| Compound | Space group | Theory | Remark | Result |
|---|---|---|---|---|
| MoSb$_{2}$O$_{6}$ | Fmm2 | r2SCAN+rVV10 | - | density 5.75 g/cm³; decomposition energy (negative if stable) 10 meV/atom; cohesive energy 4.95 eV per atom |
| NaRbSiO$_{3}$ | P2$_{1}$ | r2SCAN meta-GGA | without LO-TO splitting | highest-frequency Γ mode without LO–TO splitting 1038 cm-1 |
| ThPtAl | P-62m | r2SCAN meta-GGA | - | enthalpy of formation -1.2 eV per atom |
| Li2AgSb | F-43m | r2SCAN meta-GGA | - | highest conduction- or valence-band effective mass m* in any direction 0.21 m₀ |